We ran DFT (r2SCAN) on wurtzite GaN with Be on 25% of the cation sites and Hf on 25% of the cation sites (stress-free, one quasi-random Ga24Be12Hf12N48 cell, single domain) (remark: not checked against measurements) and found that its piezoelectric constant e33 is 1.84 C/m², its piezoelectric constant e31 is -0.21 C/m², its piezoelectric constant e15 is -0.02 C/m² and its piezoelectric constant e31,f of a clamped film is -1.03 C/m².
When a hydroxyl's O at interstitial H (charge +1) in amorphous InGaZnO4 (cooled at 3 K/ps) is calculated with LAK with a full core hole on r²SCAN geometries (remark: such values missed their lab check; a learned potential made the glass; most sites include a lasting rearrangement of the glass), the onset of the O K-edge absorption (where the cross-section reaches 0.25 Mb, with 1 eV broadening, calibrated to ZnO's measured peak, mean over 15 sites) is 533.46 eV, the onset of the O K-edge absorption (where the cross-section reaches 0.25 Mb, with 1 eV broadening, calibrated to ZnO's measured peak, lowest of 15 sites) is 532.86 eV, the onset of the O K-edge absorption (where the cross-section reaches 0.25 Mb, with 1 eV broadening, calibrated to ZnO's measured peak, highest of 15 sites) is 533.93 eV, the scatter (1σ) of the onset of the O K-edge absorption (over 15 sites) is 0.33 eV, the centroid of the O K-edge absorption (over 528 to 548 eV, with 1 eV broadening, calibrated to ZnO's measured peak, mean over 15 sites) is 539.36 eV and the centroid of the O K-edge absorption (over 528 to 548 eV, with 1 eV broadening, calibrated to ZnO's measured peak, lowest of 15 sites) is 538.96 eV.
We ran HSE06 (relaxed in HSE06) + transition-state theory with r²SCAN prefactors on V_O in a-In-Zn-O (In:Zn = 1:1) (N = 162 atoms, sample 6) (remark: a learned potential made the glass; not checked against measurements) and found that its log10 of the defect's diffusivity in cm²/s (charge +2, at 100 °C) is -18.8, its log10 of the defect's diffusivity in cm²/s (charge +2, at 200 °C) is -15.3, its log10 of the defect's diffusivity in cm²/s (charge +2, at 300 °C) is -13.0 and its log10 of the defect's diffusivity in cm²/s (charge +2, at 400 °C) is -11.4.
We ran rev-vdW-DF2 on adsorbed Al(CH3)Cl on Al-terminated RuAl(100) and found that its shortest bond from adsorbate Al to surface Ru is 2.43 Å, its shortest bond from adsorbate Al to surface Al is 2.81 Å, its shortest bond from adsorbate Cl to surface Al is 2.45 Å, its Al-C bond length within the adsorbate is 1.97 Å, its C-H bond length within the adsorbate is 1.10 Å and its Al-Cl bond length within the adsorbate is 2.31 Å.
When a C atom (in C5H8O2; bonded to O and 2 C, and to Si of the surface) of reacted acetylacetone (enol) (inserted into a surface Si-Si bond) on Si(100)-(2×1):H,NH2 with one of each on every dimer and all NH2 along the same edge of the row (adsorbate coverage of 0.85 per nm²) is calculated with HSE06 ΔSCF on r²SCAN+rVV10 geometries (remark: other products may be lower), the core-level C 1s binding energy (from the vacuum level of the adsorbate-free surface, calibrated to one measured line) is 290.35 eV.
When In segregated at the Σ9 (221)[1-10] symmetric tilt grain boundary in fcc Cu (one segregated atom for every 0.77 nm² of boundary) is calculated with DFT (r2SCAN) (remark: only its sign was checked against measurements), the Rice-Wang change in the work of separation per solute atom (negative if embrittling) (solute at its most stable site on either fracture surface) is -0.95 eV and the change in the work of separation per area (solute at its most stable site on either fracture surface) is -0.20 J/m².
We ran RPBE//rev-vdW-DF2 on MoOF4_ads + AlH2_ads → MoOF3_ads + AlH2F_ads over Mo(110) (remark: this method puts whole depositions too far uphill) and found that its reaction energy (each species adsorbed separately) is -1.76 eV.
When substitutional Ir on the Si site in quartz (SiO2) (P3_221) (total magnetic moment 0 μB for q = +1 and 1 μB for q = 0, metastable configuration at q = 0) is calculated with HISS (remark: such values missed their lab check), the emission width at 0 K (electron capture at charge +1) is 0.59 eV and the emission width at 0 K (hole capture at charge 0) is 0.57 eV.